Simulation summary

formula, space group, case, method, remark, result
wurtzite gallium mononitride, P6₃mc, "Ga antisite on the N site, charge +3, spin 1/2, about Cs symmetry, nucleus: Ga with 3 N at 1.85 to 1.99 Å and 1 Ga at 2.39 Å, 2.39 Å from the atom with the most spin, mean of 2 alike", HSE06, this charge is never the stable one, ⁶⁹Ga quadrupole coupling constant 76.0 MHz; asymmetry parameter of the electric-field-gradient (EFG) tensor 0.70; site spin magnetisation (Voronoi-cell integration) 0.060 electrons; s-projected spin magnetization within the atom's PAW sphere 0.003 electrons; p-projected spin magnetization within the atom's PAW sphere 0.026 electrons; d-orbital spin population in the atom's PAW sphere 0.004 electrons
indium gallium zinc oxide, P2/m, "Si incorporated on the Ga sublattice adjacent to a F interstitial, Ga and Zn ordered in rows, charge +1, spin 1/2, about C1 symmetry, nucleus: Ga with 5 O at 1.87 to 2.13 Å, 3.58 Å from the atom with the most spin", PBEsol on HSE06 geometries, "a lower, rearranged state exists", ⁶⁹Ga quadrupole coupling constant 5.56 MHz; site spin magnetisation (Voronoi-cell integration) 0.003 electrons
beta-gallium sesquioxide, C2/m, "C incorporated on the O sublattice adjacent to F incorporated on the O sublattice, charge 0, spin 1/2, on the O site with 3 Ga at a mean 1.91 Å and the O site with 3 Ga at a mean 1.87 Å, about C1 symmetry, nucleus: Ga with 1 C at 1.88 Å and 3 O at 1.92 to 1.99 Å, 1.88 Å from the atom with the most spin", DD-PBE0 on HSE06 geometries, this charge is never the stable one, ⁶⁹Ga quadrupole coupling constant -73.8 MHz; site spin magnetisation (Voronoi-cell integration) 0.009 electrons